Calculated properties

vdW-DF3-opt1 predicts that Tl2YBiS4 (P2/m) has a calculated band gap of 0.74 eV.

DFT-LDA predicts that Ga7AlTe2Se6 (P3m1) has a calculated band gap of 0.66 eV.

HSE06 hybrid DFT gives Hf2Zr2Pt3Au (Amm2) a calculated band gap of 0.00 eV.

r2SCANh gives Ca4Al2Ge2AsP (Pm) a calculated band gap of 0.66 eV.